Within GFN1-xTB (tight binding), orthorhombic Co2 Ni1 Ru1 Si8 in Pmmm is found to have a volume of 15 Å³ per atom.

Within LDA, tetragonal Hf2 N5 Zr3 in I4/mmm is found to have a volume of 11 Å³ per atom.